At the HSE06 (on a learned potential's structures, which DFT didn't relax again where its forces were small, with any size correction from that potential's own relaxations, and in HSE06's lattice) level, Ba3NdInO6 in R-3c (ion: H, by: interstitial, directions: 1) shows a lowest barrier to long-range interstitial H migration with the HSE06 hybrid functional of 0.36 eV.
According to HSE06 (on a learned potential's structures, which DFT didn't relax again where its forces were small, with any size correction from that potential's own relaxations, and in HSE06's lattice), Ba3Sc2WO9 in P-3m1 (ion: H, by: interstitial, directions: 1) has a lowest barrier to long-range interstitial H migration with the HSE06 hybrid functional of 0.25 eV.
At the HSE06 (on a learned potential's structures, which DFT didn't relax again where its forces were small, with any size correction from that potential's own relaxations, and in HSE06's lattice) level, Ba5MgSc2W2O15 in R-3m (ion: H, by: interstitial, directions: 1) shows a lowest barrier to long-range interstitial H migration with the HSE06 hybrid functional of 0.24 eV.
At the a search for hops corrected in HSE06 (with a learned potential, which alone relaxed some or all structures) level, CaSiO3 in Cmcm (ion: H, by: interstitial, directions: 1) shows a lowest barrier to long-range interstitial H migration with the HSE06 hybrid functional of 0.15 eV.
At the HSE06 (on a learned potential's structures, which DFT didn't relax again where its forces were small, with any size correction from that potential's own relaxations, and in HSE06's lattice) level, ordered BaZr0.75Ti0.25O3 in I4mm shows a lowest barrier to long-range interstitial H migration with the HSE06 hybrid functional of 0.86 eV.